DFT results

crystal & system & method & remark & isotropic component of the tin-119 hyperfine tensor [MHz] & anisotropic ¹¹⁹Sn hyperfine coupling constant b (A∥ = a + 2b) [MHz] \\
\hline
rutile SnO$_2$ & indium incorporated on the tin sublattice complexed with nitrogen incorporated on the oxygen sublattice, charge +3, spin 1/2, about C1 symmetry, nucleus: Sn with 6 O at 2.01 to 2.16 Å, 3.18 Å from the atom with the most spin & PBEsol on HSE06 geometries & the isotropic part lacks core polarization & 25.5 & -1.88 \\